First-principles data

Calculations on Li2NbBiO6 (space group #146) with LDA yield a bulk modulus B of 79 GPa.
Calculations on TiRuP (space group #189) with revPBE yield a volume of 14 A^3/atom.
Measurements on Ge (Fd-3m) find a Young's modulus of 133 GPa (polycrystal, 298 K). Measurements on Ge (diamond cubic, Fd-3m) find a shear modulus of 52 GPa (300 K, square root of c44(c11-c12)/2 from single-crystal constants). With PET-OMAD-S (machine-learned potential), we obtain for Ge (space group #139) a VRH shear modulus G of 28.49 GPa, a Hill Young's modulus EH of 73.32 GPa, a C11 of 87.16 GPa, a C12 of 43.96 GPa, a C13 of 35.46 GPa and a C33 of 113.8 GPa.
With PBE+D3(BJ), we obtain for TiSnZrSe6 (space group #8) a volume of 24 A^3/atom.
With PET-MAD-S 1.6+D3(BJ) (machine-learned potential), we obtain for α-AlH3 (at 1.5 GPa) a lowest zone-centre optic mode frequency (negative when imaginary) of 300.2 cm⁻¹.
Calculations on BaFe2P2 (space group #139) (at 5 GPa) with PBEsol yield a density of states within about 0.2 eV of the Fermi energy of 0.492 states/eV per atom.
With rigid-ion Morse (force field), we obtain for SnGeO4 (space group #65) (uniaxial strain ε = -3% along [001]) a volume of 10 A^3/atom.
Calculations on AlB3N4 (space group C2/m) with LDA (remark: doubtful: it includes the strain energy of another functional's geometry) yield a heat of formation of -1.3 eV atom⁻¹.
With GFN1-xTB (tight binding), we obtain for Si2C3 (space group #160) (at 1.5 GPa) a volume of 10 A^3/atom.
With PBE+U, we obtain for BaMn3Ni4O12 (space group #204) a net spin moment of 0.8 μB/atom.
Calculations on GeSb2SeTe3 (space group #8) with HSE06@PBE (remark: doubtful: the step to a band edge, which was taken from another method's bands, may not hold here) yield a calculated smallest valence-to-conduction band gap at the same k-point of 0.296 eV.
With revTPSS, we obtain for YGaAlN3 (space group Imm2) a volume of 11 A^3/atom.